monoclinic Ba2P2O7 in C2/m was studied in DFT (r2SCAN) (remark: doubtful), where its hole eff. mass (directional harmonic avg.) equals 2.892 m0.
Sr2SF2 in I4/mmm was studied in DFT (r2SCAN) (remark: doubtful), where its hole eff. mass (directional harmonic avg.) equals 1.105 m0.